{"formula": "silver platinum telluride AgPtTe₄", "sg": "C2/m", "xc": "r2SCAN+rVV10", "ħω_p [eV]": 4.41, "Fermi-surface rms average of vF [×10⁵ m/s]": 6.68, "ρλ [×10⁻¹⁶ Ω m²]": 18.2, "ħω_p,min [eV]": 3.88, "max. plasma freq. [eV]": 4.82, "ρλ along the most favorable axis [×10⁻¹⁶ Ω m²]": 16.0}
{"formula": "ScMnRh2", "sg": "P4/mmm", "xc": "r²SCAN", "ħω_p [eV]": 4.93, "Fermi-surface rms average of vF [×10⁵ m/s]": 6.35, "ρλ [×10⁻¹⁶ Ω m²]": 13.5, "ħω_p,min [eV]": 4.85, "max. plasma freq. [eV]": 4.97, "ρλ along the most favorable axis [×10⁻¹⁶ Ω m²]": 13.1}
{"formula": "CaCuGa", "sg": "C2/m", "xc": "r²SCAN", "ħω_p [eV]": 4.23, "Fermi-surface rms average of vF [×10⁵ m/s]": 5.63, "ρλ [×10⁻¹⁶ Ω m²]": 17.1, "ħω_p,min [eV]": 3.43, "max. plasma freq. [eV]": 4.71, "ρλ along the most favorable axis [×10⁻¹⁶ Ω m²]": 15.1}
{"formula": "V-Co-Rh compound VCo₂Rh", "sg": "P4/mmm", "xc": "r²SCAN", "ħω_p [eV]": 4.36, "Fermi-surface rms average of vF [×10⁵ m/s]": 3.91, "ρλ [×10⁻¹⁶ Ω m²]": 11.4, "ħω_p,min [eV]": 4.12, "max. plasma freq. [eV]": 4.79, "ρλ along the most favorable axis [×10⁻¹⁶ Ω m²]": 8.75}
{"formula": "Ta-Nb-Ru compound TaNb₆Ru", "sg": "I4/mmm", "xc": "r²SCAN", "ħω_p [eV]": 6.05, "Fermi-surface rms average of vF [×10⁵ m/s]": 5.48, "ρλ [×10⁻¹⁶ Ω m²]": 7.99, "ħω_p,min [eV]": 4.69, "max. plasma freq. [eV]": 6.62, "ρλ along the most favorable axis [×10⁻¹⁶ Ω m²]": 6.71}
{"formula": "Ni-Au-Ga compound NiAuGa", "sg": "Cmcm", "xc": "r²SCAN", "ħω_p [eV]": 5.40, "Fermi-surface rms average of vF [×10⁵ m/s]": 6.30, "ρλ [×10⁻¹⁶ Ω m²]": 11.5, "ħω_p,min [eV]": 4.68, "max. plasma freq. [eV]": 5.74, "ρλ along the most favorable axis [×10⁻¹⁶ Ω m²]": 9.01}
{"formula": "Ti-Sn compound Ti₅Sn₂", "sg": "C2/m", "xc": "r²SCAN", "ħω_p [eV]": 1.55, "Fermi-surface rms average of vF [×10⁵ m/s]": 1.46, "ρλ [×10⁻¹⁶ Ω m²]": 34.0, "ħω_p,min [eV]": 1.43, "max. plasma freq. [eV]": 1.67, "ρλ along the most favorable axis [×10⁻¹⁶ Ω m²]": 30.7}
{"formula": "Eu₂VO₄(CO₃)", "sg": "P1̄", "xc": "r²SCAN", "ħω_p [eV]": 0.20, "Fermi-surface rms average of vF [×10⁵ m/s]": 0.12, "ρλ [×10⁻¹⁶ Ω m²]": 163, "ħω_p,min [eV]": 0.18, "max. plasma freq. [eV]": 0.22, "ρλ along the most favorable axis [×10⁻¹⁶ Ω m²]": 140}
{"formula": "La6InTe5", "sg": "C2/m", "xc": "r2SCAN+rVV10", "ħω_p [eV]": 3.25, "Fermi-surface rms average of vF [×10⁵ m/s]": 5.32, "ρλ [×10⁻¹⁶ Ω m²]": 25.5, "ħω_p,min [eV]": 3.14, "max. plasma freq. [eV]": 3.35, "ρλ along the most favorable axis [×10⁻¹⁶ Ω m²]": 24.6}
{"formula": "Cu-Au-Zn-Al compound Cu₂AuZnAl", "sg": "P2₁/m", "xc": "r²SCAN", "ħω_p [eV]": 6.78, "Fermi-surface rms average of vF [×10⁵ m/s]": 9.21, "ρλ [×10⁻¹⁶ Ω m²]": 10.4, "ħω_p,min [eV]": 6.67, "max. plasma freq. [eV]": 6.89, "ρλ along the most favorable axis [×10⁻¹⁶ Ω m²]": 9.77}
{"formula": "Hf-Ta-In compound Hf₂TaIn", "sg": "P4/mmm", "xc": "r²SCAN", "ħω_p [eV]": 4.31, "Fermi-surface rms average of vF [×10⁵ m/s]": 4.35, "ρλ [×10⁻¹⁶ Ω m²]": 12.2, "ħω_p,min [eV]": 2.98, "max. plasma freq. [eV]": 4.85, "ρλ along the most favorable axis [×10⁻¹⁶ Ω m²]": 10.0}
{"formula": "terbium manganese boride TbMnB₄", "sg": "Pbam", "xc": "r²SCAN", "ħω_p [eV]": 1.68, "Fermi-surface rms average of vF [×10⁵ m/s]": 2.05, "ρλ [×10⁻¹⁶ Ω m²]": 39.1, "ħω_p,min [eV]": 1.36, "max. plasma freq. [eV]": 1.88, "ρλ along the most favorable axis [×10⁻¹⁶ Ω m²]": 32.7}
{"formula": "cubic PuAl₃", "xc": "r²SCAN", "ħω_p [eV]": 1.95, "Fermi-surface rms average of vF [×10⁵ m/s]": 1.88, "ρλ [×10⁻¹⁶ Ω m²]": 29.3}
{"formula": "V-Fe-Ga compound VFe₃Ga", "sg": "Cmcm", "xc": "r²SCAN", "ħω_p [eV]": 3.37, "Fermi-surface rms average of vF [×10⁵ m/s]": 2.97, "ρλ [×10⁻¹⁶ Ω m²]": 15.0, "ħω_p,min [eV]": 2.27, "max. plasma freq. [eV]": 3.89, "ρλ along the most favorable axis [×10⁻¹⁶ Ω m²]": 12.0}
{"formula": "La3CO2", "sg": "Fddd", "xc": "r²SCAN", "ħω_p [eV]": 3.85, "Fermi-surface rms average of vF [×10⁵ m/s]": 6.51, "ρλ [×10⁻¹⁶ Ω m²]": 22.1, "ħω_p,min [eV]": 3.59, "max. plasma freq. [eV]": 4.02, "ρλ along the most favorable axis [×10⁻¹⁶ Ω m²]": 20.1}
{"formula": "La-Ga-Al compound LaGa₄Al₂", "sg": "Immm", "xc": "r²SCAN", "ħω_p [eV]": 3.76, "Fermi-surface rms average of vF [×10⁵ m/s]": 9.15, "ρλ [×10⁻¹⁶ Ω m²]": 32.9, "ħω_p,min [eV]": 1.91, "max. plasma freq. [eV]": 4.47, "ρλ along the most favorable axis [×10⁻¹⁶ Ω m²]": 23.9}
{"formula": "magnesium ruthenium aluminum phosphide Mg₂Ru₅AlP₂", "sg": "P4/mbm", "xc": "r²SCAN", "ħω_p [eV]": 3.66, "Fermi-surface rms average of vF [×10⁵ m/s]": 3.66, "ρλ [×10⁻¹⁶ Ω m²]": 14.9, "ħω_p,min [eV]": 2.90, "max. plasma freq. [eV]": 4.84, "ρλ along the most favorable axis [×10⁻¹⁶ Ω m²]": 8.56}
{"formula": "La3InGe", "sg": "Fmmm", "xc": "r²SCAN", "ħω_p [eV]": 2.25, "Fermi-surface rms average of vF [×10⁵ m/s]": 2.95, "ρλ [×10⁻¹⁶ Ω m²]": 31.9, "ħω_p,min [eV]": 1.68, "max. plasma freq. [eV]": 3.01, "ρλ along the most favorable axis [×10⁻¹⁶ Ω m²]": 20.8}
{"formula": "Cu-Au-Ga compound Cu₄Au₄Ga", "sg": "I4/mmm", "xc": "r²SCAN", "ħω_p [eV]": 7.36, "Fermi-surface rms average of vF [×10⁵ m/s]": 10.2, "ρλ [×10⁻¹⁶ Ω m²]": 9.67, "ħω_p,min [eV]": 7.23, "max. plasma freq. [eV]": 7.60, "ρλ along the most favorable axis [×10⁻¹⁶ Ω m²]": 9.28}
{"formula": "NbCuGeSi", "sg": "P4/nmm", "xc": "r²SCAN", "ħω_p [eV]": 2.17, "Fermi-surface rms average of vF [×10⁵ m/s]": 3.55, "ρλ [×10⁻¹⁶ Ω m²]": 43.4, "ħω_p,min [eV]": 2.03, "max. plasma freq. [eV]": 2.42, "ρλ along the most favorable axis [×10⁻¹⁶ Ω m²]": 39.1}
{"formula": "Sr-Mg-Zn compound SrMg₉Zn₃", "sg": "C2/m", "xc": "r²SCAN", "ħω_p [eV]": 4.71, "Fermi-surface rms average of vF [×10⁵ m/s]": 7.10, "ρλ [×10⁻¹⁶ Ω m²]": 17.1, "ħω_p,min [eV]": 4.23, "max. plasma freq. [eV]": 5.39, "ρλ along the most favorable axis [×10⁻¹⁶ Ω m²]": 14.0}
{"formula": "CsReCl6", "sg": "R-3", "xc": "r2SCAN+rVV10", "ħω_p [eV]": 0.87, "Fermi-surface rms average of vF [×10⁵ m/s]": 1.36, "ρλ [×10⁻¹⁶ Ω m²]": 94.0, "ħω_p,min [eV]": 0.69, "max. plasma freq. [eV]": 0.95, "ρλ along the most favorable axis [×10⁻¹⁶ Ω m²]": 81.3}
{"formula": "Mg-Ag compound Mg₃Ag₅", "sg": "Cmmm", "xc": "r²SCAN", "ħω_p [eV]": 8.20, "Fermi-surface rms average of vF [×10⁵ m/s]": 12.5, "ρλ [×10⁻¹⁶ Ω m²]": 9.39, "ħω_p,min [eV]": 8.14, "max. plasma freq. [eV]": 8.23, "ρλ along the most favorable axis [×10⁻¹⁶ Ω m²]": 9.32}
{"formula": "Mg2Pd5Ag", "sg": "Pbam", "xc": "r²SCAN", "ħω_p [eV]": 4.75, "Fermi-surface rms average of vF [×10⁵ m/s]": 4.71, "ρλ [×10⁻¹⁶ Ω m²]": 12.3, "ħω_p,min [eV]": 4.67, "max. plasma freq. [eV]": 4.86, "ρλ along the most favorable axis [×10⁻¹⁶ Ω m²]": 10.8}